First-principles data

## orthorhombic ordered Hf₀.₇₅Zr₀.₂₅ [Pmm2, orthorhombic]
r²SCAN results
density of states within about 0.2 eV of the Fermi level: 0.683 states/eV per atom
mean Fermi velocity: 3.907 10⁵ m/s

## orthorhombic VTaO₄ [Cmmm, orthorhombic], under biaxial strain of +1% in the (100) plane
PW91 results
density of states within about 0.2 eV of the Fermi level: 0.557 states/eV per atom
spin polarisation near the Fermi level: 97.22 %
largest spin moment on one atom: 1.723 μB

## orthorhombic InCuO [Cmme, orthorhombic], at 15 GPa
revPBE results
density of states within about 0.2 eV of the Fermi level: 0.239 states/eV per atom

## monoclinic Co₂Ni₂GeSi₃ [Pm, monoclinic], uniaxial strain ε = -2% along [001]
GGA-PBEsol results
density of states within about 0.2 eV of the Fermi level: 0.332 states/eV per atom
energy relative to the unstrained cell: 2.420 meV/atom
uniaxial stress, positive in tension: -3.158 GPa

## monoclinic TaVF [Cm, monoclinic], under biaxial strain of +3% in the (001) plane
GGA-PBEsol results
density of states within about 0.2 eV of the Fermi level: 0.648 states/eV per atom
mean Fermi velocity: 3.293 10⁵ m/s
energy relative to the unstrained cell: 17.74 meV/atom
mean in-plane stress, positive in tension: 6.688 GPa

## CoPd2Ni [P4/mmm]
RPBE results
density of states within about 0.2 eV of the Fermi level: 1.583 states/eV per atom
spin polarisation near the Fermi level: -83.37 %
largest spin moment on one atom: 2.027 μB

## hexagonal Nb₂W₃C₂N₃ [P-6m2, hexagonal], under biaxial strain of -2% in the (0001) plane
r²SCAN results
density of states within about 0.2 eV of the Fermi level: 0.257 states/eV per atom
mean in-plane stress, positive in tension: -16.79 GPa

## B2 TiRu
GGA-PBE results
density of states within about 0.2 eV of the Fermi level: 0.267 states/eV per atom
mean Fermi velocity: 6.603 10⁵ m/s

## Co2Pd [P-3m1], +1.5% uniaxial strain along [0001]
GGA-PBEsol results
density of states within about 0.2 eV of the Fermi level: 0.887 states/eV per atom
mean Fermi velocity: 3.656 10⁵ m/s
spin polarisation near the Fermi level: -61.04 %
largest spin moment on one atom: 1.790 μB

## monoclinic AlBNP [Cm, monoclinic], uniaxial strain ε = +1% along [001]
revPBE results
density of states within about 0.2 eV of the Fermi level: 0.131 states/eV per atom
energy relative to the unstrained cell: 0.776 meV/atom
uniaxial stress, positive in tension: 2.144 GPa

## cubic TmAu [Pm-3m, cubic]
GGA-PBE results
remark: doubtful: the average over energy may be far from the value at the Fermi level itself, and can even change the other way
density of states within about 0.2 eV of the Fermi level: 4.111 states/eV per atom
mean Fermi velocity: 1.170 10⁵ m/s
spin polarisation near the Fermi level: -84.57 %

## hexagonal NiGe [P6₃/mmc, hexagonal]
GGA-PBEsol results
density of states within about 0.2 eV of the Fermi level: 0.476 states/eV per atom
mean Fermi velocity: 6.805 10⁵ m/s
energy relative to the Pnma structure: 39.46 meV/atom

## hexagonal ordered Sn₀.₅Ge₀.₅ [P6₃mc, hexagonal]
LDA results
remark: doubtful
density of states within about 0.2 eV of the Fermi level: 0.043 states/eV per atom

## rhombohedral Ru₂Cu₃ [R-3m, rhombohedral], under biaxial strain of -0.5% in the (0001) plane
GGA-PBE results
density of states within about 0.2 eV of the Fermi level: 0.766 states/eV per atom

## hexagonal La₂PtZnGe₂ [P-6m2, hexagonal]
GGA-PBEsol results
density of states within about 0.2 eV of the Fermi level: 0.615 states/eV per atom

## tetragonal Cd₂CaN₂ [I4/mmm, tetragonal]
GGA-PBE results
density of states within about 0.2 eV of the Fermi level: 0.441 states/eV per atom

## tetragonal Hg₂PbP₂ [P-4m2, tetragonal], at 1.5 GPa
PBE+D3(BJ) results
density of states within about 0.2 eV of the Fermi level: 0.461 states/eV per atom

## CoPtNi3Al3 [Pm], +2.25% shear strain between [001] and [010]
GGA-PBEsol results
density of states within about 0.2 eV of the Fermi level: 0.588 states/eV per atom
energy relative to the unstrained cell: 1.889 meV/atom
shear stress: 2.261 GPa

## rhombohedral Ag₂Sb [R-3m, rhombohedral]
r²SCAN results
density of states within about 0.2 eV of the Fermi level: 0.263 states/eV per atom
mean Fermi velocity: 11.86 10⁵ m/s

## tetragonal K₂MnCoF₆ [P4/mmm, tetragonal], ε = +2.4% along [100], all other strain components zero
GGA-PBEsol results
remark: not the ground state
density of states within about 0.2 eV of the Fermi level: 0.563 states/eV per atom
spin polarisation near the Fermi level: -72.89 %
largest spin moment on one atom: 3.995 μB
energy relative to the unstrained cell: 2.734 meV/atom
uniaxial stress, positive in tension: 2.515 GPa

## MnFePt6 [P4/mmm], +3% biaxial strain in the (001) plane
WC results
density of states within about 0.2 eV of the Fermi level: 0.823 states/eV per atom
spin polarisation near the Fermi level: 5.08 %
largest spin moment on one atom: 4.017 μB

## trigonal CoAl₂ [P-3m1, trigonal], at 4 GPa
WC results
density of states within about 0.2 eV of the Fermi level: 0.610 states/eV per atom
mean Fermi velocity: 4.549 10⁵ m/s
spin polarisation near the Fermi level: -0.01 %
largest spin moment on one atom: 0.384 μB

## Ni2SeTe, sheet, +2.4% uniaxial strain along a shortest lattice vector, other dimensions held
GGA-PBE results
density of states within about 0.2 eV of the Fermi level: 0.979 states/eV per atom
energy relative to the unstrained cell: 2.628 meV/atom
uniaxial stress, positive in tension: 1.091 N/m

## tetragonal ordered Zr₀.₅Ti₀.₅N [P4/mmm, tetragonal], under biaxial strain of -2.4% in the (001) plane
GGA-PBE results
density of states within about 0.2 eV of the Fermi level: 0.413 states/eV per atom
mean Fermi velocity: 7.145 10⁵ m/s
energy relative to the unstrained cell: 25.03 meV/atom
mean in-plane stress, positive in tension: -16.03 GPa

## Ga2PC2 [I4/mmm]
GGA-PBE results
density of states within about 0.2 eV of the Fermi level: 0.355 states/eV per atom

## monoclinic PtPdNi₂Ge₄ [Pm, monoclinic]
GGA-PBEsol results
density of states within about 0.2 eV of the Fermi level: 0.312 states/eV per atom

## tetragonal CuSnO₂ [P4mm, tetragonal], keeping the CdSnO₂ lattice
rev-vdW-DF2 results
density of states within about 0.2 eV of the Fermi level: 0.524 states/eV per atom
mean Fermi velocity: 2.697 10⁵ m/s

## tetragonal WMoCuAl₅ [P4/mmm, tetragonal], under biaxial strain of -3% in the (110) plane
GGA-PBE results
remark: doubtful
density of states within about 0.2 eV of the Fermi level: 0.123 states/eV per atom

## rutile VO₂ [P4₂/mnm, tetragonal]
GGA-PBE results
density of states within about 0.2 eV of the Fermi level: 0.511 states/eV per atom
spin polarisation near the Fermi level: 96.82 %
largest spin moment on one atom: 1.046 μB

## rhombohedral TaWMoP₃ [R3, rhombohedral]
GGA-PBE results
density of states within about 0.2 eV of the Fermi level: 0.504 states/eV per atom
Drude plasma energy (mean over directions): 4.774 eV
Drude plasma energy (in the basal plane): 4.168 eV
Drude plasma energy (along c): 5.799 eV
resistivity times mean free path, ρλ (mean over directions): 11.33 10⁻¹⁶ Ω m²
resistivity times mean free path, ρλ (in the basal plane): 13.54 10⁻¹⁶ Ω m²

## WAlN2 [P3m1], -1.5% biaxial strain in the (0001) plane
GGA-PBEsol results
density of states within about 0.2 eV of the Fermi level: 0.658 states/eV per atom
mean Fermi velocity: 2.447 10⁵ m/s

## hexagonal CuRhP [P-62m, hexagonal], keeping the CuCoP lattice
LDA results
density of states within about 0.2 eV of the Fermi level: 0.451 states/eV per atom